Simulation summary

## Hf2S3Se, neutral S vacancy (V(S)) (site 1 of 3) in a sheet, 36-atom supercell
HSE06 results
remark: doubtful: a hybrid seldom loses a moment, so this one has probably kept a false state from its start
theoretical widest gap near the Fermi level: 1.864 eV
net spin moment of the cell: 0.000 μB
largest spin moment on one atom: 0.000 μB